Formula	Space group	Case	Theory	Remark	Result
Sr2AuAg3Al4	P-4m2	neutral He interstitial, 30-atom cell, from the pure elements	PBEsol	-	formation energy 1.4 eV
WMoO6	Pm, no. 6	-	LDA	-	calculated smallest direct gap 2.365 eV
Tl2TiCl2Br4	C2/m, no. 12	(001) surface, 11.7 Å thick film	HISS+SOC	-	calculated band gap 3.2 eV
CoTeI	Pmmn, no. 59	two-dimensional structure, 2 ML	PBEsol+DMFT	-	largest lasting moment of a d shell in the paramagnet 0.198 μB; largest instantaneous moment of a d shell 1.356 μB; mass enhancement of the quasiparticles 1.560
Cs2AuH5	I4mm	(100) surface, 15.5 Å film	HSE06	-	distance between the film's outermost nuclei 14.65 Å; shortest distance between two atoms 1.624 Å
TlPbBr3	Cmcm, no. 63	-	PET-OMat-S (machine-learned potential)	-	volume 37 Å³ per atom
MoCu3Se4	P-43m, no. 215	P_Se center, 1/16 substitution	PBEsol	-	density of states within about 0.4 eV of the Fermi level 0.676 states/eV per atom
BaN3Cl	P2_1/m, no. 11	-	LAK	doubtful: it includes the strain energy of another functional's geometry	formation energy -1.2 eV per atom
hcp Ba	P63/mmc	(0001) surface, 3.6 Å film	r²SCAN+D3(BJ)	-	density of states within about 0.2 eV of the Fermi level 4.726 states/eV per atom
Sn2PbP2Se6	P-3, no. 147	-	PET-OMAD-S (machine-learned potential)	-	elastic Debye temperature 160.2 K
BaIr	Pnma	-	BEEF-vdW	-	formation energy -0.3 eV per atom
SrEuCa12	R-3, no. 148	-	HSE06	-	net magnetic moment 0.6 μB per atom
ScFeSi	I4/mmm, no. 139	-	MACE-MPA-0 (machine-learned potential)	-	bulk modulus 101 GPa
Cs3BP2	C2/c, no. 15	(110) surface, 19.8 Å thick film	HSE06	-	calculated smallest direct gap 1.840 eV
h-tungsten trioxide	P6_3/mcm, no. 193	F_O center (next to 1 W), 1/18 substitution	PBEsol	-	substitution energy -0.8 eV
YNiGa	Pnma, no. 62	(010) surface, 4.2 Å thick film	HSE06	-	calculated band gap 0.0 eV